Computed values

crystal  space group  system  theory  remark  result
NiAl6(11-20) surface  R-3, No. 148  film 11.0 angstroms in thickness  r2SCAN+rVV10  -  γ_surf 1.22 J m-2
La5GaSe4  I4/m  (100) surface, 19.2 Å film  vdW-DF  -  theoretical VBM–CBM gap 0.00 eV
PdPtNi3  Pm, No. 6  -  HISS  doubtful: the cells may be in different spin or electronic states, so their differences needn't come from the stated change  total magnetic moment per atom 0.75 μ_B/atom
BiSbTe3  -  ultrathin sheet  PBEsol+D3  -  electron affinity (EA) 4.31 eV
Ca2MgSe3  Immm, No. 71  As_{Se} defect (site 2 of 2), substituted fraction x = 1/15  LDA  doubtful: it includes the strain energy of another functional's geometry  energy of substitution 2.91 eV
MnGaSn(001) surface  I4/mmm, No. 139  film 18.3 angstroms in thickness  HSE06  doubtful  E_vac − EF 4.73 eV
Au2InSn  R3m  (11-20) surface, 4.0 Å film  LDA  doubtful: it includes the strain energy of another functional's geometry  γ_surf 0.91 J m-2
La2Ni3Si2  C2/m, No. 12  -  PBEsol  -  wavenumber of the lowest-lying optical phonon at the Brillouin zone centre (negative if imaginary) 70.30 cm⁻¹
MoRh4Pt4(110) surface  I4/mmm, No. 139  film 11.5 angstroms in thickness  HSE06  -  electronic density of states near the Fermi level (within about 0.2 eV) 0.705 states/eV per atom
Zr3Fe  P4/mmm  (110) surface, 4.5 Å film  HSE06  -  E_vac − EF 3.72 eV
AuRhGeSeS3  C2/m, No. 12  -  HSE06  -  theoretical VBM–CBM gap 0.99 eV
NbS  P-6m2, No. 187  Se_{S} defect, dopant: Se, 5.56%  r²SCAN  -  unit-cell parameter a 3.308 Å; c-axis length 3.324 Å; average distance from the dopant site to its 6 nearest neighbors 2.594 Å; change in average atomic volume 0.766 %
Fe3Pt6MnNi2  C2/m, No. 12  -  LDA  not the ground state  electronic density of states near the Fermi level (within about 0.4 eV) 1.056 states/eV per atom; DOS spin polarization near EF -42.01 %; maximum atom-resolved spin moment 3.503 μB
Al  I4/mmm, No. 139  Cd_{Al} defect, substituted fraction x = 1/36  LDA  doubtful: it includes the strain energy of another functional's geometry  energy of substitution 0.46 eV
ScCrO4  I4_1/amd, No. 141  Mn_{Cr} defect, substituted fraction x = 1/6  r²SCAN  -  unit-cell parameter a 6.770 Å; c-axis length 6.057 Å; average distance from the dopant site to its 4 nearest neighbors 1.683 Å; change in average atomic volume -0.155 %
Ta3Nb8(001) surface  C2/m, No. 12  film 18.6 angstroms in thickness  r²SCAN  -  electronic density of states near the Fermi level (within about 0.2 eV) 1.292 states/eV per atom
SrAu2Cu(10-10) surface  R-3m, No. 166  film 5.1 angstroms in thickness  r2SCAN+SOC  -  E_vac − EF 3.24 eV
W  Pm-3n, No. 223  Sc_{W} defect (12-fold site), substituted fraction x = 1/32  PBEsol  -  electronic density of states near the Fermi level (within about 0.4 eV) 0.502 states/eV per atom
ZnV2O4  I41/amd  Ga substituting for V, 1 in 8  LDA  -  electronic density of states near the Fermi level (within about 0.4 eV) 0.562 states/eV per atom; DOS spin polarization near EF -2.44 %; net spin magnetisation per cell 1.221 μB; maximum atom-resolved spin moment 1.633 μB
SrNiSi2  R3m, No. 160  neutral Si_{i} defect, vs. pure elements, 32 atoms/cell  BEEF-vdW  doubtful: it includes the strain energy of another functional's geometry  ΔEf 1.51 eV
stannite Cu2HgSnSe4  I-42m  V substituting for Sn, 1 in 5  PBEsol  -  energy of substitution -0.01 eV
RbSnCl3  Amm2  (010) surface, 11.4 Å film  HISS  doubtful: the cells may differ in a second way, such as a distortion that only some of them made, so their differences needn't come from the stated change  theoretical minimum vertical band gap 3.426 eV
Y8Te  P-62m  neutral Y vacancy (13-fold site), 27-atom cell  HSE06  -  electronic density of states near the Fermi level (within about 0.4 eV) 0.897 states/eV per atom
Y4AgIn(110) surface  P4/mmm, No. 123  film 10.0 angstroms in thickness  r²SCAN  -  mean nearest-neighbour distance 3.115 Å; geometric slab thickness excluding atomic radii 7.866 Å; shortest interatomic distance 3.010 Å